{"formula": "monoclinic cobalt monogermanide", "sg": "C2/m", "case": "monocrystalline with (110) top facet, current flow in the plane of that facet and normal to [001], zero surface specularity", "xc": "r2SCAN + a Boltzmann size-effect model", "remark": "not checked against measurements; its bulk resistivity comes from a calculation that missed its lab check", "line resistivity at 295 K (5 nm CD, aspect ratio 1) [μΩ cm]": 127, "line resistivity at 295 K (10 nm CD, aspect ratio 1) [μΩ cm]": 85.3, "line resistivity at 295 K (20 nm CD, aspect ratio 1) [μΩ cm]": 64.4}
{"formula": "IrTa", "sg": "Pmma", "case": "monocrystalline with (111) top facet, current flow in the plane of that facet and normal to [01-1], zero surface specularity", "xc": "PBEsol + a Boltzmann size-effect model", "remark": "not checked against measurements; its bulk resistivity comes from a calculation that missed its lab check; the lattice has imaginary phonons at 295 K in one or more functionals", "line resistivity at 295 K (5 nm CD, aspect ratio 1) [μΩ cm]": 65.8, "line resistivity at 295 K (10 nm CD, aspect ratio 1) [μΩ cm]": 55.1, "line resistivity at 295 K (20 nm CD, aspect ratio 1) [μΩ cm]": 49.7}